Simulation summary

Q: What does LAK give for SnZr₂NbO₈ (P4̄m2) (remark: doubtful)?
A: The density of states within about 0.4 eV of the Fermi energy is 0.249 states/eV per atom.

Q: What does rSCAN give for Ti8CN7 (Cmmm) (+3% biaxial strain in the (001) plane)?
A: The density of states within about 0.4 eV of the Fermi energy is 0.415 states/eV per atom.

Q: What does PBE+D3(BJ) give for AgAuSe (Fddd)?
A: The density of states within about 0.4 eV of the Fermi energy is 0.055 states/eV per atom.

Q: What does GGA-PBEsol give for Hf₄Ti₂CN₅ (P3̄m1)?
A: The density of states within about 0.4 eV of the Fermi energy is 0.279 states/eV per atom.

Q: What does GGA-PBE give for RuMoSi₄ (Cmme) (in the unit cell of NbMoSi₄)?
A: The density of states within about 0.4 eV of the Fermi energy is 0.222 states/eV per atom.

Task: estimate the GGA-PBE result for MnFe₂Ni₉ (P4/mmm) ((001) biaxial strain, ε = -1%).
Answer: density of states within about 0.4 eV of the Fermi energy 0.812 states/eV per atom, degree of spin polarisation around EF -33.70 % and largest local magnetic moment (spin contribution) 3.152 Bohr magnetons

Task: estimate the SCAN result for LuPd₄P₂ (P4₂/mnm).
Answer: density of states within about 0.4 eV of the Fermi energy 0.449 states/eV per atom

Q: What does LDA give for titanium monophosphide (P6̄m2)?
A: The density of states within about 0.4 eV of the Fermi energy is 0.988 states/eV per atom, the degree of spin polarisation around EF is 0.28 %, the largest local magnetic moment (spin contribution) is 0.408 Bohr magnetons and the total-energy difference E − E_P63/mmc is 88.28 meV per atom.

Q: What does GGA-PBE give for Ru₂CoNiSi₈ (Cm) (under uniaxial strain of -1% in the [010] direction)?
A: The density of states within about 0.4 eV of the Fermi energy is 0.293 states/eV per atom.

Q: What does r²SCAN give for ZrMoN2 (P3m1)?
A: The density of states within about 0.4 eV of the Fermi energy is 0.406 states/eV per atom.

Task: estimate the GGA-PBEsol result for tin (Imma).
Answer: density of states within about 0.4 eV of the Fermi energy 0.469 states/eV per atom

Q: What does GGA-PBEsol give for Ta₃NbTi₂C₆ (C2) (under 5 GPa pressure)?
A: The density of states within about 0.4 eV of the Fermi energy is 0.310 states/eV per atom.

Task: estimate the GGA-PBEsol result for TiVO₄ (I4̄m2) (initialized in the F₂₂₂ phase).
Answer: density of states within about 0.4 eV of the Fermi energy 0.446 states/eV per atom, degree of spin polarisation around EF 83.77 %, largest local magnetic moment (spin contribution) 0.714 Bohr magnetons and total-energy difference E − E_Pmc21 -11.93 meV per atom

Task: estimate the LDA result for HfWTi₂O₈ (Cm) (under uniaxial strain of +4.5% in the [010] direction).
Answer: density of states within about 0.4 eV of the Fermi energy 0.300 states/eV per atom, elastic strain energy 24.41 meV per atom and σ (uniaxial, tension positive) 14.02 GPa

Task: estimate the PBE+D3(BJ) result for GaB₅N₃P₃ (Amm2) (under 1 GPa pressure).
Answer: density of states within about 0.4 eV of the Fermi energy 0.025 states/eV per atom

Q: What does LDA give for L12 triiron aluminide (Pm3̄m) (spin-unpolarized)?
A: The density of states within about 0.4 eV of the Fermi energy is 2.214 states/eV per atom.

Task: estimate the PBE+D3(BJ) result for iodine (Fmmm).
Answer: density of states within about 0.4 eV of the Fermi energy 0.526 states/eV per atom and maximum zone-centre phonon frequency ω_max of the modelled cell 150.9 cm⁻¹

Task: estimate the MS2 result for HfZr₂TiN₄ (Fmmm).
Answer: density of states within about 0.4 eV of the Fermi energy 0.347 states/eV per atom

Task: estimate the SCAN result for VMo₄Si₁₀ (I4/mmm).
Answer: density of states within about 0.4 eV of the Fermi energy 0.187 states/eV per atom

Q: What does GGA-PBE give for HfW₂TiO₈ (P2/m) ((001) biaxial strain, ε = -1.2%)?
A: The density of states within about 0.4 eV of the Fermi energy is 0.512 states/eV per atom.

Q: What does r²SCAN give for Ag₂PbTe₃ (Cc)?
A: The density of states within about 0.4 eV of the Fermi energy is 0.443 states/eV per atom.

Task: estimate the GGA-PBEsol result for GeOSe (P2₁3) (remark: doubtful).
Answer: density of states within about 0.4 eV of the Fermi energy 0.107 states/eV per atom

Q: What does GGA-PBE give for VWO₅ (Pmma) (remark: doubtful)?
A: The density of states within about 0.4 eV of the Fermi energy is 0.313 states/eV per atom and the degree of spin polarisation around EF is 69.98 %.

Q: What does PBE+D3(BJ) give for Bi₂Se (P3̄m1) (remark: doubtful)?
A: The density of states within about 0.4 eV of the Fermi energy is 0.434 states/eV per atom.

Q: What does GGA-PBE give for TaTiN2 (P-6)?
A: The density of states within about 0.4 eV of the Fermi energy is 0.352 states/eV per atom.

Task: estimate the GGA-PBEsol result for Ta3FeS6 (P6322) (-1.5% uniaxial strain along [0001], other dimensions held).
Answer: density of states within about 0.4 eV of the Fermi energy 0.360 states/eV per atom, degree of spin polarisation around EF 2.05 %, largest local magnetic moment (spin contribution) 0.291 Bohr magnetons, elastic strain energy 2.496 meV per atom and σ (uniaxial, tension positive) -3.233 GPa

Q: What does GGA-PBE give for Zr4RuPt3Si4 (Pm) (+1% uniaxial strain along [010])?
A: The density of states within about 0.4 eV of the Fermi energy is 0.521 states/eV per atom, the elastic strain energy is 1.012 meV per atom and the σ (uniaxial, tension positive) is 1.890 GPa.

Q: What does r²SCAN give for Ti₂RuAl₃ (I4̄m2)?
A: The density of states within about 0.4 eV of the Fermi energy is 0.483 states/eV per atom.

Q: What does GGA-PBE give for Mn₂Fe₂Co₁₀NiPd (I4/mmm)?
A: The density of states within about 0.4 eV of the Fermi energy is 1.293 states/eV per atom, the degree of spin polarisation around EF is -10.65 % and the largest local magnetic moment (spin contribution) is 2.800 Bohr magnetons.

Q: What does BLYP give for MnFe₂Ni₃ (C2/m) (-1.5% biaxial strain in (100), no Poisson relaxation)?
A: The density of states within about 0.4 eV of the Fermi energy is 1.010 states/eV per atom, the degree of spin polarisation around EF is 9.68 % and the largest local magnetic moment (spin contribution) is 2.495 Bohr magnetons.

Q: What does r²SCAN give for Pb₅Ge₇ (Cm) (in the unit cell of Sn₅Ge₇)?
A: The density of states within about 0.4 eV of the Fermi energy is 0.386 states/eV per atom.

Q: What does TPSS give for antimony (I4₁/amd)?
A: The density of states within about 0.4 eV of the Fermi energy is 0.538 states/eV per atom.